wet H3PO4 + H3O⁺ etching of the Si–O bond in Si(OH)2–O of the cyclic strained-SiO2 model Si(OH)2O(SiH2O), aqueous, associative reaction path, 1 M etchant as a preformed complex, 3 added explicit waters by r2SCAN-D4/SMD//B3LYP-D4 (remark: this method missed its lab check) → ΔG_RC relative to isolated reactants (T = 25 °C) 22.9 kJ/mol, free energy of the Si–O bond-forming transition state TS1 relative to the isolated reactants at 25 °C 31.0 kJ/mol, ΔG_IM relative to the sum of the isolated reactants (adduct intermediate, T = 25 °C) 4.9 kJ/mol, G_rel of transition state 2 (H transfer and Si–O bond rupture, 25 °C, zero at the isolated reactants) 2.5 kJ/mol, relative free energy of the product complex (PC) at 25 °C, with the sum of the isolated reactants set to zero -74.0 kJ/mol
α-cristobalite SiO2(101) surface with 4.9 single silanol groups per nm², adsorbed product of the step O-WF5* + H2O2 → O-WF4(OOH)* + HF (earlier: WF6 binds at O-H and loses F as HF), at a coverage of 0.61/nm² by r2SCAN on r2SCAN+rVV10 geometries (remark: the product may have lower forms) → vacuum-level shift upon adsorption (vs. the adsorbate-free surface) 0.48 eV
Ge DB backed by three Ge atoms near the Ge(001)/HfO2 interface, 0.7 Å into the Ge from interface 2, the lower (001) face of Ge against HfO2, total charge 0, reaction: Ge-H + HF → Ge-F + H2 by r2SCAN+rVV10 + transition-state theory with a kT/h prefactor (remark: one path at one site in one model; an end point may not be fully relaxed; more than one step, with one saddle converged; HSE06 and r2SCAN have different tops; not checked against measurements) → log10 of the ZPE-corrected reverse rate constant in s⁻¹ at 125 °C -1.6, log10 of the ZPE-corrected reverse rate constant in s⁻¹ at 400 °C 4.6
indium zinc oxide (amorphous, 2 In per 1 Zn), O atom (bonded to 2 In and 1 Zn at 1.93 to 2.12 Å) (the lower in coupling of 2 such), defect-free, melt-quenched sample 8 by r2SCAN meta-GGA (remark: such values missed their lab check; a learned potential made the glass) → electric quadrupole coupling constant C_Q of the O-17 nucleus 3.95 MHz, η_Q 0.55
Mo at the Σ11 (113) symmetric tilt boundary about [1-10] in fcc Rh, with 1.19 solute atoms per square nanometre by r2SCAN meta-GGA (remark: this method missed its lab check; the solute's site lies off the boundary plane) → solute segregation energy from its most stable site in bulk Rh to the most favourable segregation site (negative for exothermic segregation) -0.01 eV
aqueous oxidation of the Ge-Si bond in GeH2(OH)-SiH3, a cluster model of SiGe, by peracetic acid with HF, microsolvated by 3 additional waters, 1 M etchant with its components preassociated, oxidation via a stepwise route by ωB97M-V/SMD//B3LYP-D4 (remark: this method missed its lab check) → ΔG_RC relative to isolated reactants (T = 25 °C) 18.8 kJ/mol, free energy of the Si–O bond-forming transition state TS1 relative to the isolated reactants at 25 °C 86.3 kJ/mol, free energy ΔG_int at 25 °C of the reaction intermediate prior to bond scission relative to the free reactants 62.3 kJ/mol, Gibbs energy of the second transition state relative to the separated reactants (Ge-O forms, Ge-Si breaks, O-O breaks and 3 H transfers, 25 °C) 86.4 kJ/mol, relative free energy of the product complex (PC) at 25 °C, with the sum of the isolated reactants set to zero -437.7 kJ/mol
homogeneous gas-phase protolytic reaction between Sn(CH3)4 and CH3SH producing Sn(CH3S)(CH3)3 and CH4 by ωB97X-D3(BJ) → reaction entropy change ΔS at 298 K and a pressure of 1 bar -7.5 J/(mol K), ΣZPE(products) − ΣZPE(reactants) 4.6 kJ/mol
reaction Al(dmap)I* → Al(dmap)* + I* on Al/Cu-terminated η2-CuAl(001) (axes b < c < a), dmap: 1-dimethylamino-2-propoxide by harmonic transition-state theory on r2SCAN+rVV10//rev-vdW-DF2 (remark: the same calculation in rev-vdW-DF2 missed its lab check on barriers; the saddle has no imaginary mode on a rigid slab) → log10(k_1/s⁻¹), forward step, T = 200 °C 9.8, log10(k_1/s⁻¹), forward step, T = 300 °C 10.3, log10(k_1/s⁻¹), forward step, T = 400 °C 10.5
SiBr3CH3* → SiBr2CH3* + Br* on Si-terminated HfSi(210) (b < c < a) by optB88-vdW//rev-vdW-DF2 (remark: not checked against measurements) → ΔE of reaction with adsorbates at infinite separation -2.09 eV
rutile SnO2 (P42/mnm), N on O's site, net spin 1 μB at charge 0 and 0 μB at charge -1 by HSE06 hybrid DFT (remark: such barriers missed their lab check, and real ones can be far lower) → height of the crossing point above the initial-state minimum in the configuration coordinate diagram, electron capture at q = 0 0.10 eV, Marcus barrier for conduction-band electron capture by the 0 charge state 0.10 eV, hole capture barrier E_b (classical, CCD, initial charge state q = -1) 0.56 eV, Marcus barrier for hole capture in charge state -1 0.51 eV
perovskite cell of 8 CaTiO3 units with co-substitution of 2 Ca by Na and 2 Ti by Ta, one SQS supercell relaxed to zero stress, P1 symmetry, a_pc ≤ b_pc ≤ c_pc, monodomain, fixed-strain response at T = 0 K by DFT-LDA (remark: the same calculation in r2SCAN+rVV10 missed its lab check; the perovskite cell's tilts and polarity may come from its cation order; the cell is polar, so this may be a frozen ferroelectric's response; r2SCAN+rVV10 overestimates undoped CaTiO3's permittivity) → Tr(ε_static)/3 111, static κ along the a axis 120, ε_b(0) 152, c-axis static dielectric constant 60.6
cubic tantalum (Ta) (Im-3m), Ag on Ta's site at the 1/2⟨111⟩ edge dislocation, Burgers vector b = 1/2⟨111⟩, ξ = ⟨112⟩, glide on (110), linear defect density of 1 per 8.0 Å by RPBE on PBEsol geometries (remark: the same calculation in r2SCAN missed its lab check) → binding energy to the dislocation (positive = attractive) 0.15 eV
4H-silicon carbide, H in an interstitial position adjacent to a missing Si atom, hexagonal Si site, spin moment 2 μB in charge state -1 and 1 μB in charge state -2, metastable in charge state -2 by r2SCAN meta-GGA (remark: the spin is unsure; such energies were too low in their lab check) → vertical luminescence energy for conduction-band electron capture, initial defect charge -1 0.37 eV, optical ionization energy (vertical) for electron detrapping from charge -2 0.97 eV, vertical emission energy for radiative capture of a hole by the defect in charge state -2 1.64 eV, vertical valence-band-to-defect transition energy, initial charge -1 2.24 eV
bare AlN(10-10), ordered monolayer of the sulfonic acid C8H18O3S (R-SO3H → RSO3* + H*, R = octyl, H* on a surface anion), 3.24 molecules per nm², 1 per cell by optB88-vdW on rev-vdW-DF2 geometries (remark: this kind of calculation missed its lab check; such changes were mostly too negative) → ΔΦ (vacuum level shift, no band bending) -0.75 eV
indium gallium oxide (amorphous, 1 In per 2 Ga), O atom (neighbours Ga at 1.87 Å (which has 5 O), In at 2.15 Å (6 O), Ga at 2.17 Å (5 O), In at 2.23 Å (5 O); 2.48 Å from the defect) at interstitial H (charge -1; as H on metal; nearest metals In at 1.8 Å, In at 2.0 Å, Ga at 2.7 Å, Ga at 2.9 Å and Ga at 3.0 Å) by HSE06 on r2SCAN geometries (remark: such values missed their lab check; a learned potential made the glass; usually not the lowest form at this charge) → electric quadrupole coupling constant C_Q of the O-17 nucleus -2.54 MHz, η_Q 0.33
wurtzite GaN (P63mc), Sn on Ga's site next to interstitial F, charge +1, C1 symmetry, local vibrational mode: the highest of 3, mostly of atoms other than the defect's F by HSE06 at r2SCAN's lattice (remark: may lie within the host's longitudinal optical band) → harmonic vibrational wavenumber 758 cm⁻¹
I_Se-doped wurtzite CdSe (P63mc, 6.25% of Se sites, 1.1×10²¹ cm⁻³), neutral dopants in a periodic supercell, lattice constants fixed at the undoped r2SCAN+rVV10 values, without SOC by TASK on r2SCAN geometries (remark: the same calculation in HSE06 missed its lab check) → Fermi level with the valence band maximum set to zero 3.346 eV, optical band gap widening 1.316 eV, electron conductivity effective mass 0.475 m_e, bare free-carrier plasmon energy 1.79 eV
the gas-phase abstraction Pt(MeCp)(CH3)3 + O → Pt(MeCp)(CH2)(CH3)2 + OH by ωB97X-D3(BJ) → reaction entropy change ΔS at 298 K and a pressure of 1 bar 27.5 J/(mol K), ΣZPE(products) − ΣZPE(reactants) -14.6 kJ/mol
amorphous In-Ga-Zn-O (In:Ga:Zn = 3:2:1), O atom (bonded to 4 In; 2.53 Å from the defect) at an O vacancy (charge +2; the missing O was bonded to 4 In; nearest metals In at 2.4 Å, In at 2.4 Å, In at 2.6 Å, In at 2.7 Å and Ga at 3.3 Å) by LAK on r2SCAN geometries (remark: such values missed their lab check; a learned potential made the glass; includes a lasting rearrangement of the glass) → electric quadrupole coupling constant C_Q of the O-17 nucleus 4.64 MHz
gas-phase ligand exchange Ir(hfac)(CO)2 + SiH3N(CH3)2 → Ir(N(CH3)2)(CO)2 + SiH3OC(CF3)(CHC(CF3)(O)), hfac: hexafluoroacetylacetonate by r2SCAN-D4//ωB97X-D3(BJ) (remark: not checked against measurements) → ΔH_r(T = 298 K) 116.7 kJ/mol
(111) face of bare iridium, ordered monolayer of the amine C6H7N (R-NH2 → RNH2*, R = phenyl), molecular coverage 4.49 nm⁻², 2 per periodic cell by BEEF-vdW on rev-vdW-DF2 geometries (remark: not checked against measurements) → Φ_bare 5.72 eV
diffusion of the pair of substitutional Co and a vacancy on Ni sites along the (110) twin boundary in MnP-type NiSi by RPBE (remark: not checked against measurements) → migration barrier along [001] 2.10 eV, migration barrier along [1-10] 2.10 eV, minimum migration barrier over directions, relative to the bulk value -0.35 eV, migration barrier in the easiest direction minus the bulk's, plus the segregation energy -0.76 eV
bare Ru(0001), band of the antisymmetric W-F stretch of F bonded to Ru and W (one mode per cell) at the reacting site after the step WF5* → WF4* + F* (earlier: WF6 dissociates at its bond to F), 1.0 nm² cell by r2SCAN+rVV10 (remark: the product may have lower forms) → mean bond distance of the stretching bonds 1.939 Å, Cartesian interatomic force constant along the bond 15.5 eV/Å²
La,H-codoped polar orthorhombic Hf0.5Zr0.5O2 (Pca2₁) with La on 6.25% of cation sites and H on 3.12% of anion sites, at zero stress, single quasirandom Hf15Zr15La2O62H2 supercell without domain walls, tensor axes: 1 long axis, 3 along P (P = 0 in fluorite) by DFT (PBEsol) (remark: not checked against measurements) → piezoelectric constant e33 -1.47 C/m2, piezoelectric constant e31 -1.53 C/m2, piezoelectric constant e32 -1.52 C/m2, piezoelectric constant e15 -0.24 C/m2, piezoelectric constant e24 0.64 C/m2
(111) face of bare nickel, ordered monolayer of the carboxylic acid C13H26O2 (R-COOH → RCOO* + ½ H2, R = dodecyl) by r2SCAN+rVV10 on rev-vdW-DF2 geometries (remark: not checked against measurements; a small difference, which magnifies errors) → energy change per molecule added on taking the packing density from 3.85 to 4.81 per nm² (negative if energy is released) -2.1 eV, energy change per molecule added on taking the packing density from 4.81 to 5.50 per nm² (negative if energy is released) -2.0 eV
O interstitial near the interface of noncrystalline SiO2 on noncrystalline InGaZnO4 (model 2), 6.3 Å into the amorphous InGaZnO4 from interface 2, bonded to 1 Ga + 1 In + 1 Zn at charge +2, bonded to 1 Ga + 1 In + 1 Zn at charge -2, Fermi level at the VBM of amorphous InGaZnO4, against O2 molecules by HSE06 hybrid DFT (remark: one site in one model; not checked against measurements) → E_form(q = +2) -0.80 eV, E_form(q = +1) 0.05 eV
gaseous IrO2(OH), name: hydroxodioxoiridium by binary-encounter-Bethe (BEB) theory on G0W0 levels//ωB97X-D3(BJ) (remark: not checked against measurements) → maximum total electron-impact ionization cross section 10.1 Å², energy of the electron-impact ionisation cross-section maximum 92 eV
the gas-phase oxidative addition Mo(CH2CHCHCH2)2 + CH4 → MoH(CH2CHCHCH2)2(CH3) by transition-state theory with Eckart tunneling on ωB97M-V//ωB97X-D3(BJ) (remark: this method missed its lab check on rates; one step's saddle wasn't found in DFT; needs a change of spin, so may be far slower; another path, which needs no crossing of spins, may set the rate; may be far slower at low pressure) → base-10 logarithm of the bimolecular rate constant in cm³ molecule⁻¹ s⁻¹ for the singlet path at 100 °C in the high-pressure limit -16.8, base-10 logarithm of the bimolecular rate constant in cm³ molecule⁻¹ s⁻¹ for the singlet path at 200 °C in the high-pressure limit -16.3, base-10 logarithm of the bimolecular rate constant in cm³ molecule⁻¹ s⁻¹ for the singlet path at 300 °C in the high-pressure limit -15.9, base-10 logarithm of the bimolecular rate constant in cm³ molecule⁻¹ s⁻¹ for the singlet path at 400 °C in the high-pressure limit -15.5
a free-standing (011) film of 8 cation layers cut from polar orthorhombic (Pca21) Hf0.5Zr0.5O2, polar axis c, Hf and Zr in alternate planes, with 2 H2O taken up on each face and 1 × (H⁺ taken off on the positive face and H⁺ added on the negative face) per 37 Å² cell by r2SCAN+rVV10 (remark: not checked against measurements; the bare film is only metastable) → energy change per cell on H2O uptake, relative to the bare film (negative if favourable) -7.570 eV
β-gallium(III) oxide, substitutional Li impurity at the Ga site, charge 0, spin 1, on the Ga site with 4 O at a mean 1.84 Å, about C1 symmetry, nucleus: O with 3 Ga at 1.85 to 2.00 Å, 4.93 Å from the atom with the most spin by DD-PBE0 on HSE06 geometries → isotropic hyperfine parameter a for ¹⁷O -15.4 MHz, electron–nuclear dipolar coupling constant T for ¹⁷O (A∥ = A_iso + 2T) -10.4 MHz, ¹⁷O quadrupole coupling constant 3.65 MHz, Voronoi spin population of the atom 0.117 electrons
HfO2/SiO2 dielectric stack on the (001) surface of Si0.75Ge0.25 constrained in plane to the Si lattice constant, Si atom (bonded to 1 F at 1.60 Å, 1 O at 1.65 Å, 1 Si at 2.31 Å and 1 Ge at 2.33 Å; bonded to the added F; 0.7 Å into the Si0.75Ge0.25 from the Si0.75Ge0.25/SiO2 interface at the channel's upper face) at a Si dangling bond (backed by one Ge, one O and one Si) with added F (charge 0; 0.2 Å into the Si0.75Ge0.25 from the Si0.75Ge0.25/SiO2 interface at the channel's upper face) in a stack by HSE06 hybrid DFT (remark: one small model of the interface; the alloy is an ordered stand-in) → ground-state intrinsic atomic orbital (IAO) charge on the silicon atom 1.13 e
C (Fd-3m), Be on C's site next to interstitial H, charge 0, Cs symmetry, local vibrational mode: the 3rd highest of 3 by PBEsol at r2SCAN's lattice (remark: may depend on the cell's size and k-points) → harmonic vibrational wavenumber 1345 cm⁻¹